DFT results

With ωB97X-D3(BJ), we obtain for the gas-phase abstraction AlCl3 + CH3 → AlCl2 + CH3Cl a Hirshfeld stockholder charge on the first product's aluminum atom of 0.41 e, a distance between the newly bonded C and Cl atoms in the second product of 1.77 Å, a MBO(C–Cl) for the new bond in the second product of 0.97 and a Hirshfeld charge at the C center of the second product of -0.08 e. With ωB97X-D3(BJ), we obtain for the gas-phase abstraction reaction of H atoms with AlF₃ to give AlF₂ and HF a Hirshfeld stockholder charge on the first product's aluminum atom of 0.60 e, a distance between the newly bonded H and F atoms in the second product of 0.93 Å and a MBO(H–F) for the new bond in the second product of 0.97. With ωB97X-D3(BJ), we obtain for the gas-phase abstraction reaction of O atoms with AlH(CH₃)₂ to give Al(CH₃)₂ and OH a Hirshfeld stockholder charge on the first product's aluminum atom of 0.37 e, a distance between the newly bonded O and H atoms in the second product of 0.98 Å, a MBO(O–H) for the new bond in the second product of 0.99 and a Hirshfeld charge at the O center of the second product of -0.17 e. Calculations on AlCl₃ + SiH₃ → AlCl₂ + SiH₃Cl (abstraction, gas phase) with ωB97X-D3(BJ) yield a Hirshfeld stockholder charge on the first product's aluminum atom of 0.41 e, a distance between the newly bonded Si and Cl atoms in the second product of 2.05 Å, a MBO(Si–Cl) for the new bond in the second product of 1.13 and a Hirshfeld charge at the Si center of the second product of 0.34 e. With ωB97X-D3(BJ), we obtain for the gas-phase abstraction Al(CH3)2Cl + SiCl3 → Al(CH3)2 + SiCl4 a Hirshfeld stockholder charge on the first product's aluminum atom of 0.37 e, a distance between the newly bonded Si and Cl atoms in the second product of 2.02 Å, a MBO(Si–Cl) for the new bond in the second product of 1.25 and a Hirshfeld charge at the Si center of the second product of 0.34 e. With ωB97X-D3(BJ), we obtain for Al(CH₃)₃ + OH → Al(CH₂)(CH₃)₂ + H₂O (abstraction, gas phase) a Hirshfeld stockholder charge on the first product's aluminum atom of 0.56 e, a distance between the newly bonded O and H atoms in the second product of 0.96 Å, a MBO(O–H) for the new bond in the second product of 1.00 and a Hirshfeld charge at the O center of the second product of -0.33 e. Calculations on the gas-phase abstraction AlH(CH3)2 + H → AlH(CH2)(CH3) + H2 with ωB97X-D3(BJ) yield a Hirshfeld stockholder charge on the first product's aluminum atom of 0.52 e, a newly formed H–H bond length in the second product of 0.76 Å and a Mayer bond order between the two newly bonded H atoms of the second product of 1.00. Calculations on the gas-phase abstraction reaction of Cl atoms with AlH(CH₃)₂ to give Al(CH₃)₂ and HCl with ωB97X-D3(BJ) yield a Hirshfeld stockholder charge on the first product's aluminum atom of 0.37 e, a distance between the newly bonded Cl and H atoms in the second product of 1.28 Å, a MBO(Cl–H) for the new bond in the second product of 0.99 and a Hirshfeld charge at the Cl center of the second product of -0.13 e.